Simulation summary

Calculations on Y2Ni5Si2 [#123] with hybrid DFT (HSE06) yield an E_form of -0.62 eV/atom.
With DFT (LDA), we obtain for MnCo2Ni [#119] an E_form of 0.03 eV/atom.
When Al2SiO5 (Pnnm) is measured, the refractive index is 1.64 (andalusite, at 589 nm, single value). With evGW@r2SCAN, we obtain for andalusite (Al2SiO5) a strong-absorption edge at α = 10 × 10⁴ cm⁻¹ of 10.13 eV, a reflectivity at 589 nm of 4.424 %, a real refractive index (589 nm) of 1.533, an extinction coefficient κ (λ = 589 nm) of 0.000, a real refractive index (193 nm) of 1.608 and an extinction coefficient κ (λ = 193 nm) of 0.000.
Calculations on Pt3RuNi4 [#25] with MACE-MPA-0 (machine-learned potential) yield an E_form of 0.00 eV/atom.